Computed values

HSE06 + one-dimensional multiphonon theory predicts that a Sb-on-Si substitution in β-N$_4$Si$_3$ (total spin moment of 1 μB in the 0 charge state and 0 μB in the -1 charge state, with a metastable structure in the 0 charge state) (remark: it has rearranged away from the named sites; one charge is never the lowest (negative U); from an extrapolated curve; other routes probably dominate; near or past the s-wave limit, so it only shows fast capture; such values missed their lab check badly, and real capture can be far faster) has a direct nonradiative multiphonon hole capture cross section at T = 300 K, initial charge state -1 of 4.4e-15 cm², a direct nonradiative multiphonon hole capture cross section at T = 150 K, initial charge state -1 of 7.4e-15 cm², a direct nonradiative multiphonon hole capture cross section at T = 450 K, initial charge state -1 of 4e-15 cm², a C$_p$ (300 K, direct multiphonon capture, defect charge q = -1 before capture) of 5.1e-08 cm³/s and a local Arrhenius activation energy of the cross-section for capturing a hole at charge -1, near 300 K of -0.01 eV.
DD-r2SCAN + one-dimensional multiphonon theory with HSE06 coupling gives an Au interstitial in 4H-CSi (space group #186) (total spin moment of 0 μB in the +1 charge state and 1 μB in the 0 charge state, with a metastable structure in the +1 charge state) (remark: one charge is never the lowest (negative U); depends on where the coupling is taken; such values missed their lab check badly, and real capture can be far faster) a direct nonradiative multiphonon hole capture cross section at T = 300 K, initial charge state 0 of 2.2e-22 cm².